First-principles data

According to DFT-PBE, Mo2 S1 Se2 Te1 in P3m1, No. 156 (at 6 GPa) (remark: doubtful: the gap is so narrow that the bands may be crossed or inverted) has a calculated electronic band gap of 0.14 eV.

According to GW (G0W0 from PBE), Ca1 F2 in Fm-3m, No. 225 (at 2.5 GPa) has a calculated electronic band gap of 10.93 eV. When Ca1 F2 (fluorite, Fm-3m) at ambient pressure is measured, the band gap is 12.0 eV.

At the DFT-r2SCAN level, ScAlN2 in P3m1 shows a calculated electronic band gap of 3.61 eV.

At the HSE06@PBE level, InGaAlSb3 in Cm (Cm order with 57% unlike pairs) shows a calculated electronic band gap of 0.61 eV.

At the DFT-r2SCAN level, 1T-SnSe2 (+2% (0001) biaxial strain, out-of-plane dimension fixed) shows a calculated electronic band gap of 0.58 eV. In experiments on unstrained SnSe2 (trigonal, P-3m1), the band gap is 0.97 eV.

According to optB86b-vdW, Ge4 O1 S1 Se1 Te1 in Pm, No. 6 has a calculated electronic band gap of 0.37 eV.

According to PBE+SOC, Ag1 Al1 in P-6m2, No. 187 has a calculated electronic band gap of 0.00 eV.

According to DFT-PBEsol, BaMo6S8 in R-3 (-1.6% biaxial strain in the (0001) plane) has a calculated electronic band gap of 0.00 eV.

At the DFT-PBE level, a freestanding sheet of Hf3 S4 Se2 (ε_biax = -0.75% in plane) shows a calculated electronic band gap of 0.84 eV.

According to HSE06@PBE, corundum-type Mg4Ta2O9 in P-3c1 has a calculated electronic band gap of 6.17 eV.

At the GLLB-SC level, O2 Si1 in P6222, No. 180 (uniaxially strained by +2% along [0001]) shows a calculated electronic band gap of 9.74 eV. Measurements on unstrained O2 Si1 (quartz, P3121) find a band gap of 9.0 eV (approximate).

According to DFT-PBEsol, Cu2 N2 Sr1 in P2/m, No. 10 (+1.5% (010) biaxial strain, out-of-plane dimension fixed) has a calculated electronic band gap of 0.00 eV.

According to DFT-PBEsol, Hf4 Li1 Na1 O12 Sc2 in Pm, No. 6 has a calculated electronic band gap of 4.05 eV.

According to HSE06@PBE, GeSi3O8 in P321 (P321 order with 12% unlike pairs) has a calculated electronic band gap of 5.92 eV.

According to DFT-PBEsol, Mo1 O12 W3 in P4/mmm, No. 123 ((110) biaxial strain, ε = +1.2%) has a calculated electronic band gap of 0.18 eV.

At the HSE06@PBE level, O7 Si2 Y2 in P21/m, No. 11 shows a calculated electronic band gap of 6.94 eV.